Computed values

| formula | space group | functional | magnetic moment per atom [μB per atom] |
|---|---|---|---|
| NbV2TiO8 | #10 | WC | 0.25 |
| VZrHfS6 | #146 | vdW-DF | 0.11 |